DFT (r2SCAN) predicts that Zn2Hf2S5O (#1) has a mean distance from S to its 4 nearest neighbours of 2.563 Å.
DFT (r2SCAN) gives Mg2ZrS4 (#12) a mean distance from S to its 4 nearest neighbours of 2.550 Å.
DFT (r2SCAN) predicts that ordered Cd0.25Hg0.5Zn0.25Te0.5S0.5 (#38) has a mean distance from S to its 4 nearest neighbours of 2.556 Å.
DFT (PBEsol) gives PbHg2MgTe3S (P1) a mean distance from S to its 4 nearest neighbours of 2.620 Å.
DFT (r2SCAN) gives Ca2ThTe3S (#38) a mean distance from S to its 4 nearest neighbours of 2.857 Å.
DFT (r2SCAN) gives AgZn2AlS3O (#8) a mean distance from S to its 4 nearest neighbours of 2.367 Å and a mean distance from O to its 4 nearest neighbours of 2.056 Å.
DFT (PBEsol) predicts that Zn3SeS2 (#9) has a mean distance from S to its 4 nearest neighbours of 2.326 Å.
DFT (r2SCAN) predicts that ordered RhAsSe0.25S0.75 (#8) has a mean distance from S to its 4 nearest neighbours of 2.411 Å and a mean distance from Se to its 4 nearest neighbours of 2.460 Å.
r2SCAN+D3(BJ) gives ZrTe2S (P21/m) a mean distance from S to its 4 nearest neighbours of 2.725 Å.
hybrid DFT (HSE06) predicts that Li2Ga2Se3S (C2) has a mean distance from S to its 4 nearest neighbours of 2.368 Å and a mean distance from Se to its 4 nearest neighbours of 2.480 Å.
DFT (r2SCAN) gives AgHg2InSeS3 (#8) a mean distance from S to its 4 nearest neighbours of 2.546 Å and a mean distance from Se to its 4 nearest neighbours of 2.652 Å.
DFT (PBEsol) predicts that ordered La2Se0.5S1.5Po (#8) has a mean distance from S to its 4 nearest neighbours of 2.836 Å and a mean distance from Se to its 4 nearest neighbours of 2.890 Å.
DFT (r2SCAN) gives CuHg2GaSe2S2 (P1) a mean distance from S to its 4 nearest neighbours of 2.437 Å.
DFT (r2SCAN) gives CuHg2AlSeS3 (#8) a mean distance from S to its 4 nearest neighbours of 2.434 Å and a mean distance from Se to its 4 nearest neighbours of 2.541 Å.
DFT (r2SCAN) gives Cu2HgSnS3Te (Cm) a mean distance from S to its 4 nearest neighbours of 2.428 Å.